Calculated properties

Sr$_2$Ta$_2$O$_7$ (strontium pyrotantalate) (No. 36); M06-SX; calculated band gap: 5.0 eV; vs observed: Sr2Ta2O7 (Cmcm): band gap = 4.6 eV (powder)
PbBrCl (lead bromochloride) (No. 65); DFT (LDA); hole mass (harmonic mean over directions): 0.907 m_e
Pb$_2$I$_3$Br (No. 164); DFT-HSE06; calculated band gap: 2.2 eV
Hf$_3$SSe$_3$Te$_2$ (No. 156); DFT (LDA) (remark: doubtful: it includes the strain energy of another functional's geometry); formation energy: -1.2 eV/atom